First-principles data

formula	space group	system	functional	result
wurtzite gallium monoarsenide	P6$_{3}$mc	-1.6% uniaxial strain along [1-100]	SevenNet-0 (machine-learned potential)	frequency of the lowest Γ-point optical mode (negative values denote imaginary frequencies) 65.14 1/cm
HfY$_{2}$GeO$_{7}$	Cm	-	PBEsol	frequency of the lowest Γ-point optical mode (negative values denote imaginary frequencies) 95.12 1/cm; mean clamped-ion dielectric constant 3.628; zero-frequency electronic refractive index (directional average) 1.905